First-principles data

InGaZnO₄ with an amorphous structure, Ga atom (bonded to 4 O; 3.69 Å from the defect) at interstitial H (charge -1; as a hydroxyl; nearest metals Ga at 2.5 Å, Ga at 2.7 Å, In at 2.8 Å, Ga at 3.2 Å and Zn at 3.2 Å) | DFT-r2SCAN (remark: not checked against measurements; a learned potential made the glass; it may ionize in a larger cell; metals trap two of the electrons, and in HSE06 such forms are almost never as stable as charge +1; includes a lasting rearrangement of the glass; without the cell's charged background, about 0.2 eV higher per unit of positive charge; with the core hole its sign may differ) | initial-state Ga 1s binding-energy shift (relative to its element's mean in the defect-free film) 0.22 eV | initial-state Ga 1s binding-energy shift (relative to the same atom without the defect) 0.03 eV